{"formula": "otherwise clean Si(001)-(2×1) surface", "case": "reaction Al(CH3)2* → AlCH3* + CH3* (decomposition of an adsorbed fragment; the group's CH3 moves to a surface Si atom that is three or more bonds from its site, and its Al atom bonds to a surface Si atom that is two bonds from its site) at the two atoms of one dimer (Si-Al(CH3)2 and Si-CH3), surface supercell of 2.36 nm²", "xc": "RPBE//r2SCAN+rVV10", "remark": "r2SCAN+rVV10 missed its lab check on barriers; a state with two lone dangling bonds may have a lower, spin-polarized form; the surface rearranged as it relaxed", "activation barrier (from the start of the path) [eV]": 0.48, "reverse barrier [eV]": 1.20, "overall barrier (largest rise from any state to a later one) [eV]": 0.48}
{"formula": "CH3CC + O → CH2CC + OH reaction with all species adsorbed on Cu(111)", "xc": "r2SCAN+rVV10//rev-vdW-DF2", "remark": "not checked against measurements", "reaction energy (each species adsorbed separately) [eV]": -0.05}
{"formula": "thermal ALD of NiSi2 on Si-terminated NiSi2(111) from Ni(CH2CHCH2)Cp, then SiH3CH3", "case": "doses: 10 Pa for 2 s then 100 Pa for 10 s, with 5 s purges", "xc": "a mean-field microkinetic model on optB88-vdW//rev-vdW-DF2 (worse than guessing on published processes)", "remark": "this model missed its lab check; growth from the precursor alone may be false; the model has no sink for the precursor's carbon, so any that stays limits growth; saturation is unsure, as dense layers rebuild the surface; self-limited growth, off the film's composition, with solid C favoured; the amount may depend on the film's assumed reach", "net Ni growth per cycle (300 °C) [atoms/nm²]": 3.4, "net Si growth per cycle (300 °C) [atoms/nm²]": 3.0}
{"formula": "CaF2", "sg": "Fm-3m", "case": "O on F's site, in its lowest form at each charge", "xc": "HSE06", "remark": "not checked against measurements", "isotropic principal value of the elastic dipole (positive if it expands the crystal) (charge -1, Fermi level at the valence band top) [eV]": 3.1}
{"formula": "dissociative electron attachment to gas-phase SiCl2(NH2) producing SiCl2⁻ and NH2", "xc": "ωB97M-V//ωB97X-D3(BJ)", "remark": "not checked against measurements", "thermochemical threshold energy at 0 K [eV]": 1.54}
{"formula": "P21/c Hf0.5Zr0.5O2 with 3.12% of the cations replaced by Ca, charge-balanced by O vacancies at 1.56% site concentration", "case": "lattice-matched to the polar phase's (001) plane under -2% biaxial strain, own minimum-energy orientation, cation disorder from a single Zr16Hf15CaO63 SQS", "xc": "LDA", "remark": "not checked against measurements", "calculated band gap (counting any defect levels) [eV]": 3.7}
{"formula": "wurtzite-type AlN with scandium substituted on 41.7% of the cation sites", "case": "(0001) film, +2% biaxial strain, one Al28Sc20N48 SQS, single-domain", "xc": "r2SCAN+rVV10", "remark": "not checked against measurements", "piezoelectric constant e31 [C/m²]": -0.85, "piezoelectric constant e15 [C/m²]": -0.09, "piezoelectric constant e31,f of a clamped film [C/m²]": -5.15}
{"formula": "p(2×1)-O/Mo(110) (0.5 ML, threefold hollow)", "case": "C atom (bonded to 3 H and C) of intact adsorbed BuOH, surface concentration Γ = 0.89 nm⁻²", "xc": "r2SCAN on r2SCAN+rVV10 geometries", "Bader charge of C (ground state) [e]": 0.03}
{"formula": "alpha-SnO", "sg": "P4/nmm, No. 129", "case": "B_Sn defect, chemical potentials referenced to the elemental phases", "xc": "rev-vdW-DF2 with HSE06 band edges", "remark": "an unsure finite-size correction; not checked against measurements", "formation energy with Fermi level in mid gap [eV]": -0.30, "most stable charge with Fermi level in mid gap [e]": 1}
{"formula": "Al substituting for Co at the Σ9 (221)[1-10] symmetric tilt grain boundary in fluorite CoSi2", "case": "on a Co site at a distance of 0.5 Å from the grain boundary plane, 1 solute atom per 1.27 nm² of boundary", "xc": "r²SCAN", "remark": "not checked against measurements; the solute relaxes over 1 Å off that site", "segregation energy from a substitutional site in bulk CoSi2 (negative if bound) [eV]": -0.42}
{"formula": "ordered Hf0.5Zr0.5O2", "sg": "Pc, No. 7", "case": "nearest-neighbor V_O–V_Hf pair, polar orthorhombic phase, Hf and Zr in alternate (001) planes, charge -1, spin 1/2, on the O site with 2 Hf and 1 Zr at a mean 2.11 Å, about C1 symmetry, nucleus: Zr with 7 O at 2.04 to 2.29 Å, 2.1 Å from the atom with the most spin", "xc": "HSE06", "remark": "this charge is never the stable one; the isotropic part lacks core polarization", "axial ⁹¹Zr hyperfine coupling b (A∥ = a + 2b) [MHz]": -0.43}
{"formula": "gas-phase reaction Al(N(CH3)2)Br2 → AlBr2 + N(CH3)2", "xc": "a collision-limit estimate on r2SCAN-D4//PBE0-D3(BJ) with Lindemann falloff", "remark": "not checked against measurements", "log10 of an upper bound on the rate constant in s⁻¹ (300 °C, in 100 Pa of N2)": -12.2}
{"formula": "GaAl7N8", "sg": "Cm", "case": "interstitial B, an ordered alloy, with the pure elements as reservoirs", "xc": "rev-vdW-DF2 with HSE06 band edges", "remark": "a lower state may be missing; not checked against measurements", "formation energy with Fermi level in mid gap [eV]": 4.99, "most stable charge with Fermi level in mid gap [e]": 2}
{"formula": "H/Ru(0001) (1 ML, fcc hollow)", "case": "Br atom (bonded to 3 Ru of the surface) of adsorbed atomic Br, surface concentration Γ = 0.99 nm⁻²", "xc": "PBEsol ΔSCF on r2SCAN+rVV10 geometries", "remark": "a bond of the surface opens", "core-level Br 3d5/2 binding energy (from the Fermi level, calibrated to one measured line) [eV]": 69.09}
{"formula": "clean Si(001)-(2×1) under −1.5% biaxial strain", "case": "neutral In atom on Si's site, surface supercell of 2.29 nm²", "xc": "r2SCAN+rVV10", "mean length of the In atom's bonds to the host (in the top atomic layer) [Å]": 2.54, "mean length of the In atom's bonds to the host (in the second atomic layer) [Å]": 2.67, "mean length of the In atom's bonds to the host (in the third atomic layer (between the dimer rows)) [Å]": 2.56, "mean length of the In atom's bonds to the host (in the third atomic layer (under a dimer row)) [Å]": 2.74, "mean length of the In atom's bonds to the host (in the fourth atomic layer (between the dimer rows)) [Å]": 2.55, "mean length of the In atom's bonds to the host (in the sixth atomic layer) [Å]": 2.52}
{"formula": "lanthanum-substituted HfO2 in the polar oIII phase (Pca2_1, 12.5 cat.% dopant aggregated on neighboring cation sites, compensated by V_O on 3.12% of the O sublattice)", "case": "no applied stress or strain, modeled with a Hf28La4O62 cell", "xc": "r²SCAN", "remark": "not checked against measurements; the polar phase is strongly distorted; uncertain, as one strain is very soft", "Hill bulk modulus [GPa]": 202, "Hill shear modulus [GPa]": 87}